Calculated properties

With ωB97M-V//ωB97X-D3(BJ), we obtain for gaseous Mn(OH)(Me-amd)⁺ (quintet, cation of: (N,N'-dimethylacetamidinato)(hydroxo)manganese) an electronic energy difference E(septet) − E(quintet) of 0.30 eV.